DFT results

formula; space group; case; theory; average nearest-neighbour interatomic distance [angstrom]; vertical distance between the film's topmost and bottommost nuclei [angstrom]; separation of the closest pair of atoms [angstrom]
(112̄0) GdInN₂ surface; R3̄m; 5.2 Å film; GGA-PBE; 2.254; 3.445; 2.220